{"compound": "Ta3Nb4", "space_group": "I4/mmm", "system": "(110) surface, 11.6 Å film", "method": "r2SCAN", "average distance from each atom to its closest neighbor [Å]": 2.787, "slab thickness between the outermost nuclei [Å]": 9.210, "minimum interatomic distance [Å]": 2.743}
{"compound": "MgZnO2", "space_group": "C222", "system": "neutral O vacancy (site 1 of 2), 24-atom cell", "method": "HSE06", "computed largest eigenvalue gap in the neighborhood of the Fermi level [eV]": 2.671, "computed E_gap (HOMO-LUMO) [eV]": 2.671, "experiment": "Mg0.5Zn0.5O (alloy): band gap = 4.5 eV (film)"}
{"compound": "Al8IrCu7O16", "space_group": "No. 12", "system": "small pair separation", "method": "PBEsol", "remark": "doubtful", "pair binding energy (negative = bound) [eV]": -1.454}
{"compound": "Ga2InP2Sb(010) surface", "space_group": "No. 44", "system": "t_film = 8.2 Å", "method": "HSE06", "IP [eV]": 4.70}
{"compound": "Ga8Ni4Ca", "space_group": "No. 12", "system": "neutral missing Ga atom (14-fold site), 26 atoms per supercell", "method": "HSE06", "electronic density of states near the Fermi level (within about 0.4 eV) [states/eV per atom]": 0.301}
{"compound": "WTi", "space_group": "No. 146", "system": "neutral interstitial O, supercell size: 32 atoms, chemical potential limit: W-rich", "method": "MS-B86bl", "remark": "doubtful: it includes the strain energy of another functional's geometry", "energy of formation [eV]": -2.38}
{"compound": "Zn2HgSeTe2", "space_group": "No. 8", "method": "r2SCAN+SOC", "remark": "doubtful: it includes the strain energy of another functional's geometry", "E_f [eV per atom]": -0.48}
{"compound": "ZrCaP", "space_group": "No. 129", "method": "r2SCAN", "E_f [eV per atom]": -1.07}
{"compound": "AlPd3", "space_group": "No. 140", "method": "MS-PBEl", "electronic density of states near the Fermi level (within about 0.4 eV) [states/eV per atom]": 0.590}
{"compound": "Be2Hf", "space_group": "P6/mmm", "system": "(11-20) surface, 9.4 Å film", "method": "SCAN+rVV10", "E_surf [J m⁻²]": 2.90}
{"compound": "SnGe(10-11) surface", "space_group": "No. 194", "system": "film thickness: 10.9 Å, termination: H", "method": "r2SCAN+SOC", "electron affinity [eV]": 3.78}
{"compound": "ZnCo4(110) surface", "space_group": "No. 87", "system": "t_film = 3.9 Å", "method": "r2SCAN", "average distance from each atom to its closest neighbor [Å]": 2.327, "slab thickness between the outermost nuclei [Å]": 2.731, "minimum interatomic distance [Å]": 2.297}
{"compound": "Nb2B3(001) surface", "space_group": "No. 63", "system": "t_film = 4.7 Å", "method": "PBEsol", "work function Φ [eV]": 4.47}
{"compound": "PdAg4Sn", "space_group": "C2/m", "system": "(010) surface, 4.3 Å film", "method": "HSE06", "remark": "doubtful: it includes the strain energy of another functional's geometry", "E_surf [J m⁻²]": 0.79}
{"compound": "CaK3HP2O8", "space_group": "No. 12", "system": "P-site Si, site fraction 1/8", "method": "WC", "total spin magnetic moment of the cell [μ_B]": 0.995, "largest atomic spin magnetic moment [μ_B]": 0.223}
{"compound": "CuNb2Si2(100) surface", "space_group": "No. 71", "system": "t_film = 7.3 Å", "method": "r2SCAN", "E_surf [J m⁻²]": 2.50}